CHNH* → CNH* + H* on Pt(111) by rev-vdW-DF2 -> r(C···H) of the scissile bond in the transition structure 1.40 Å, imaginary frequency of the transition state (magnitude, rigid slab) 649 cm^-1, net adsorbate charge at the transition state from Bader analysis -0.17 e, zero-point vibrational energy correction to the forward reaction barrier -0.17 eV